r2SCAN gives a (111)-oriented surface of NdIrSi (#198) (terminated by 3 Si over Ir) a workfunction of 4.5 eV. r2SCAN gives orthorhombic scandium molybdate an enthalpy of formation of -2.7 eV atom⁻¹.